formula & case & functional & remark & result \\
\hline
pristine (10$\bar{1}$0) facet of β-phase Si$_{3}$N$_{4}$ & etch step SF4(g) → F (on 1 Si) + SF3 (on 2 N), with the surface's N-Si and N-Si parted (SF4 breaking its S-F bond), 1.32 nm² cell & r2SCAN+rVV10 & not checked against measurements & energy of reaction (infinitely separated reactants to product) -4.47 eV \\
the reaction Mo((CH3)3CN)2(N(CH3)2)* → Mo((CH3)3CN)(N(CH3)2)* + (CH3)3CN* on Mo(110) & - & rev-vdW-DF2 & this method puts whole depositions too far uphill & ΔE$_{rxn}$ (species adsorbed separately) -1.03 eV \\
the reaction O2* → 2 O* on Ru(0001) precovered with 2.5 acac per nm² & 1.59 nm² cell, acac: acetylacetonate & r2SCAN+rVV10//rev-vdW-DF2 & not checked against measurements; an adsorbed state may be short-lived & ΔE$_{rxn}$ (species adsorbed separately) -3.40 eV \\
surface reaction CF$_{4}$_ads → CF$_{3}$_ads + F_ads on single-crystal Ir(111) & - & RPBE//rev-vdW-DF2 & not checked against measurements & ΔE$_{rxn}$ (species adsorbed separately) 0.33 eV \\
bare TiN(100) & reaction thiophene → C4H3S* + H* (by C-H scission, on the surface's metal atoms), 1.16 nm² cell & RPBE//r2SCAN+rVV10 & not checked against measurements & reaction energy before product desorption, relative to the separated reactants 1.12 eV \\
SiHI$_{2}$(a) → SiI$_{2}$(a) + H(a) on the Si-terminated (10$\bar{1}$2) face of TaSi$_{2}$ & - & rev-vdW-DF2 & not checked against measurements & ΔE$_{rxn}$ (species adsorbed separately) -0.12 eV \\
α-cristobalite SiO$_{2}$(101) surface with a single-silanol density of 4.9 nm⁻² & reaction O-H* + Ru(EtCp)2 → O-Ru(EtCp)* + EtCpH (Ru(EtCp)2 = bis(ethylcyclopentadienyl)ruthenium) at a full inhibitor layer of (dimethylamino)trimethylsilane (bound by SiMe3(NMe2) + H* → SiC3H9* + C2H7N; 2.5 per nm²), less one molecule per cell,, 1.63 nm² cell & HSE06-D3(BJ)//r2SCAN+rVV10 & not checked against measurements & reaction energy before product desorption, relative to the separated reactants 0.87 eV \\
reaction cyclo[C(CH2CH3)(SiCl3)CHCHCHCH]* → (EtCp)* + SiCl3* on Ni/Si-terminated NiSi(010) (axes b < a < c) & - & optB88-vdW//rev-vdW-DF2 & not checked against measurements & ΔE$_{rxn}$ (species adsorbed separately) -0.77 eV \\
breakdown of surface-bound Si$_{3}$H$_{8}$ to adsorbed SiH$_{3}$SiH$_{2}$ and SiH$_{3}$ fragments on (010)-oriented ScSi (Sc/Si surface termination, unit cell edges c < a < b) & - & RPBE//rev-vdW-DF2 & not checked against measurements & ΔE$_{rxn}$ (species adsorbed separately) -0.82 eV \\
bare Cu(111) & reaction HfCp(NMe2)3 → Hf(NMe2)3* + C5H5* (HfCp(NMe2)3 = (cyclopentadienyl)tris(dimethylamido)hafnium), 0.88 nm² cell & RPBE//r2SCAN+rVV10 & not checked against measurements & adsorbed-product state energy with respect to the isolated reactants (with annealing of the surface) 1.46 eV \\
β-ZrF$_{4}$ (100) surface & ligand transfer F* + BCl3 → Cl* + BFCl2, which hands Cl to a top Zr atom (originally bonded to 6 F; already with 2 Cl in place of as many F), 1.54 nm² cell & RPBE//r2SCAN+rVV10 & not checked against measurements; other bonds change too & net reaction energy including product desorption, relative to the separated reactants -0.27 eV \\
stepped (0001) surface of 4H-SiC (bilayer step height), all other surface sites capped by H & reaction SiH2(g) → SiH2* (addition to dangling bonds; the Si atom bridges the two sites) at an atom of a step's edge and a top atom bonded to it (bare C and bare Si), 2.62 nm² cell & HSE06-D3(BJ)//r2SCAN+rVV10 & not checked against measurements; a structure isn't fully relaxed & E$_{rxn}$ (product vs. separated reactants) -3.68 eV \\
HI* + O* → OH* + I* on the aluminum-terminated (110) surface of Al$_{3}$Ta & - & RPBE//rev-vdW-DF2 & not checked against measurements & ΔE$_{rxn}$ (species adsorbed separately) -1.48 eV \\
formation of C$_{2}$H$_{4}$* and H* from C$_{2}$H$_{5}$* on the Mo/N-terminated β-Mo$_{2}$N(001) slab & - & optB88-vdW//rev-vdW-DF2 & not checked against measurements & ΔE$_{rxn}$ (species adsorbed separately) -0.22 eV \\
bare r-TiO$_{2}$(110) (r = rutile) & etch step *Ti + *OH + HCl(g) → *Ti-Cl + H2O(g) (HCl turning OH into H2O; once the site has reacted with 1 HCl), 1.15 nm² cell & RPBE//r2SCAN+rVV10 & not checked against measurements; sensitive to the slab's thickness & net reaction energy including product desorption, relative to the separated reactants 0.36 eV; lowest reaction energy found among the sites, separated reactants to separated products 0.22 eV; reaction energy from the separated reactants to the adsorbed products, before desorption -0.48 eV \\
the reaction SiF3I* → SiF3* + I* on Si-terminated C49-TiSi2(021) (axes a < c < b) & - & rev-vdW-DF2 & not checked against measurements & ΔE$_{rxn}$ (species adsorbed separately) -1.42 eV \\